| formula | symmetry | method | mass of tellurium liberated in step 1 relative to initial sample mass [%] |
|---|---|---|---|
| CaMg4Te5 | P63/mmc | r2SCAN+rVV10 | 65.8 |